Calculated properties

amorphous HfO₂/amorphous Al₂O₃ heterostructure, O atom (bonded to 3 Hf at 2.05 to 2.14 Å; 3.8 Å from the defect's centre; 4.1 Å into the amorphous HfO2 from the interface) at interstitial H (charge -1; 4.2 Å into the amorphous HfO2 from the interface) in a stack / r²SCAN ΔSCF on HSE06 geometries (remark: atoms' shifts narrowly missed their lab check; one small model of the interface; includes a wider rearrangement of the stack) / core-level O 1s binding-energy shift (relative to the mean line inside the amorphous HfO2 without the defect): -0.46 eV
unsupported (111) nanosheet comprising 5 cationic layers of orthorhombic Pca21-Hf₀.₅Zr₀.₅O₂, spontaneous polarization along c, Hf/Zr/Hf/Zr plane sequence, top and bottom surfaces each with 1 HF added per 45 Å² / r²SCAN+rVV10 (remark: not checked against measurements) / polar displacement in the film's middle as a share of the bulk's (along the bulk's direction): 73 % / polar displacement of the cations relative to the anions in the film's middle (in-plane magnitude): 0.213 Å / polar displacement of the cations relative to the anions in the film's middle (toward the positive face): 0.063 Å
hydroxylated monoclinic HfO2(001), with 7.6 bridging OH per nm², O atom (in C5H7O2; bonded to C; accepting 2 H bonds from O) of reacted acetylacetone (enol) (split into C5H7O2 (on Hf) and H (on O)), coverage 0.95 per nm² / PBEsol ΔSCF on r²SCAN+rVV10 geometries (remark: not checked against measurements; other products may be lower) / core-level O 1s binding-energy shift (relative to O bonded to C in gaseous Hacac): -1.07 eV
the gas-phase dissociative ionization e⁻ + NbCl5(CO) → NbCl5 + CO⁺ + 2 e⁻ / PBE0-D3(BJ)//ωB97X-D3(BJ) (remark: not checked against measurements) / thermochemical threshold energy at 0 K: 14.36 eV
surface reaction AlClI₂_ads → AlClI_ads + I_ads on CoAl(110), Al/Co termination / rev-vdW-DF2 (remark: this method missed its lab check; an adsorbate has partly split) / activation barrier from the adsorbed reactant: 0.14 eV
hafnon (HfSiO₄), nitrogen incorporated on the oxygen sublattice (N_{O}), charge +2, spin 1/2, about C1 symmetry, nucleus: Hf with 8 O at 2.03 to 2.49 Å, 3.4 Å from the atom with the most spin / HSE06 (remark: a lower, rearranged state exists; the isotropic part lacks core polarization) / isotropic ¹⁷⁷Hf hyperfine coupling a: 5.31 MHz / axial ¹⁷⁷Hf hyperfine coupling b (A∥ = a + 2b): 1.02 MHz
amorphous In-Ga-Zn oxide (In:Ga:Zn = 4:1:1), O atom (bonded to 2 In and 2 Zn at 1.93 to 2.20 Å), defect-free, quenched sample 4 / r²SCAN with semicore states (remark: such values missed their lab check; a learned potential made the glass) / quadrupole coupling C_Q of ¹⁷O: 2.17 MHz
wurtzite GaN (#186), aluminum–fluorine complex (Al_{Ga}–F_{N}), q = +2 / r²SCAN (remark: such values missed their lab check) / initial-state N 1s binding-energy shift from the perfect crystal (mean over 3 atoms 2.3 Å from the defect's centre): 0.58 eV / initial-state N 1s binding-energy shift from the perfect crystal (one atom 3.1 Å from the defect's centre): 0.92 eV / initial-state N 1s binding-energy shift from the perfect crystal (mean over 2 atoms 3.4 Å from the defect's centre): 0.97 eV / initial-state N 1s binding-energy shift from the perfect crystal (one atom 3.9 Å from the defect's centre): 0.96 eV / initial-state N 1s binding-energy shift from the perfect crystal (mean over 2 atoms 4.2 Å from the defect's centre): 0.99 eV
otherwise clean In0.25Ga0.75N(10-10), reaction H* + H* → H2(g) (recombinative desorption) at two bonded surface atoms (Ga-H and N-H), 1.39 nm² cell / rev-vdW-DF2//r²SCAN+rVV10 (remark: not checked against measurements; one random arrangement of the alloy) / reaction energy (to the separated products): 1.69 eV / reaction energy (to the adsorbed products, before desorption): 1.59 eV / desorption energy of the gaseous product: 0.09 eV
a-InGaO (In:Ga = 1:1), O atom (bonded to 1 In and 2 Ga; 3.56 Å from the defect) at an O vacancy (charge 0; the missing O was bonded to 4 In; nearest metals In at 1.7 Å, In at 2.1 Å, In at 2.5 Å, In at 2.6 Å and Ga at 3.8 Å) / r²SCAN (remark: not checked against measurements; a learned potential made the glass; includes a lasting rearrangement of the glass; with the core hole its sign may differ) / initial-state O 1s binding-energy shift (relative to its element's mean in the defect-free film): -0.23 eV / initial-state O 1s binding-energy shift (relative to the same atom without the defect): -0.28 eV
loss of one H atom from adsorbed CH₂CHC to the surface, forming CHCHC* and H*, on Si-terminated NiSi₂(111) / harmonic transition-state theory on optB88-vdW//rev-vdW-DF2 (remark: the same calculation in rev-vdW-DF2 missed its lab check on barriers) / log10 of the forward rate constant in s⁻¹ (200 °C): -0.6 / log10 of the forward rate constant in s⁻¹ (300 °C): 1.8 / log10 of the forward rate constant in s⁻¹ (400 °C): 3.5 / log10 of the backward rate constant in s⁻¹ (300 °C, per site at unit coverages): 1.8
Si (Fd-3m), B on Si's site at the Frank partial of interstitial type, Burgers vector 1/3⟨111⟩, line along ⟨110⟩, fault plane (111), core structure: 5/7 ring, with every atom fourfold, one defect per 15.4 Å of line / HSE06 on r²SCAN geometries (remark: not checked against measurements) / most stable charge state (at the core, Fermi level at mid-gap): -1 e / most stable charge state (in the bulk, Fermi level at mid-gap): -1 e
MoO₂Br(ads) on β-Mo₂N(001) (Mo/N-term.) / rev-vdW-DF2 (remark: this method missed its lab check) / adsorption energy (negative if bound): -5.47 eV / formation energy (against Mo(s), HBr(g), H2O(g) and H2(g)): -3.76 eV
Si vacancy near the interface of SiO2 on the polar faces of 4H-SiC (model 4), C-coordinated site (CN = 4) in 4H-SiC, d = 3.8 Å from interface 2, (0001̄) C face in contact with SiO₂ / HISS (remark: one site in one model; the same calculation in HSE06 missed its lab check) / transition level above valence band of 4H-SiC (-1/-2): 2.74 eV / transition level above valence band of 4H-SiC (-2/-3): 3.22 eV
first transition state for Si-N bond breaking in silicon nitride wet etching (cluster model Si(NH₂)F₂-NHSiH₃, aqueous, H2O attack assisted by H₃PO₄), 3 further explicit waters, etchant at 1 mol/L, associative path; at this point: Si-O forms / B3LYP-D4/C-PCM / Si-N distance (bond to the leaving group): 1.661 Å / magnitude of the imaginary frequency: 64 cm-1 / Si-O distance (forming bond): 2.752 Å / angle between the forming bond and the bond to the leaving group: 81 degrees
a-SiO₂ slab with 4.1 surface OH per nm², reaction O-H* + Ru(tmm)(CO)3 → O-Ru(CO)3(tmm·H)* (Ru(tmm)(CO)3 = tricarbonyl(trimethylenemethane)ruthenium), surface cell area 1.45 nm² / optB88-vdW//r²SCAN+rVV10 (remark: not checked against measurements; one patch of a glass that a learned potential made; the reference surface relaxed to a lower form; the slab has a lower form) / reaction energy (from the separated reactants to the adsorbed products): -1.30 eV
the gas-phase reaction SnH3(NEtMe) → SnH2 + HNEtMe / transition-state theory on ωB97M(2)//PBE0-D3(BJ) (remark: not checked against measurements) / log10 of the high-pressure rate constant in s⁻¹ (200 °C): -7.6 / log10 of the high-pressure rate constant in s⁻¹ (300 °C): -3.9 / log10 of the high-pressure rate constant in s⁻¹ (400 °C): -1.4
transition state of the gas-phase reaction CoCp2 + Si(NH2)4 → Co(NHSi(NH2)3)Cp + CpH, doublet path; second reactant: a molecular model of an amino group; surface modeled: silicon nitride / ωB97X-D3(BJ) (remark: another of the model's groups binds in the highest saddle, which may lie too low) / Co-C distance (breaking bond): 3.10 Å / Co-C Mayer bond order (breaking bond): 0.21 / H-N distance (breaking bond): 1.40 Å / H-N Mayer bond order (breaking bond): 0.28 / Co-N distance (forming bond): 1.95 Å / Co-N Mayer bond order (forming bond): 0.59
the gas-phase dissociative ionization e⁻ + CF3NO → CF3⁺ + NO + 2 e⁻, parent molecule: trifluoronitrosomethane / ωB97M-V//ωB97X-D3(BJ) / thermochemical threshold energy at 0 K: 10.65 eV
gas-phase dissociative electron attachment e⁻ + BMe2(OtBu) → BMe(OtBu) + CH3⁻ / PBE0-D3(BJ)//ωB97X-D3(BJ) (remark: not checked against measurements) / thermochemical threshold energy at 0 K: 4.17 eV
bare a-InGaZnO₄, surface Zn atom (bonded to 3 O, and to Cl of the adsorbate; 1.7 Å below the adsorbate-free surface's top heavy atom) beside intact adsorbed SiMe3Cl, surface coverage 0.86 nm⁻² / HSE06 ΔSCF on r²SCAN+rVV10 geometries (remark: its lab check passed, but had no case like this; one small patch, and a learned potential made the glass; at best metastable, as a reacted form is lower) / core-level Zn 2p3/2 binding-energy shift (relative to the substrate's own line): 0.51 eV
Mn at the Rh(111)/TiN(111) coincidence interface with Ti-terminated TiN, one solute per 1.00 nm² of interface, lattice-matched at 16:13 surface cells with a 13.9° twist, mismatch strain of -0.4% and -0.4% taken up by TiN / RPBE (remark: not checked against measurements; an idealized interface, with no sites tried inside the TiN) / segregation energy from a substitutional site in bulk Rh (negative if bound) (most stable site): -0.01 eV
F at the Σ5 (310)[001] symmetric tilt grain boundary in fcc Ir, substituting for Ir, 1.07 solute atoms per nm² / r²SCAN / shortest F-Ir distance: 2.26 Å / Bader charge of the F solute: -0.66 e / expansion normal to the boundary, relative to the clean one: -0.01 Å
bixbyite In2O3 (Ia-3), Al on In's site, S6-symmetric In site, neutral, 1e20 defects/cm³ / HSE06 (partly with r²SCAN force constants) + T-matrix and Boltzmann transport (remark: the same calculation in r2SCAN missed its lab check) / lattice thermal conductivity at 300 K (with only the defect's mass change): 12.3 W/(m K) / lattice thermal conductivity at 300 K (with only the defect's force-constant change): 12.5 W/(m K)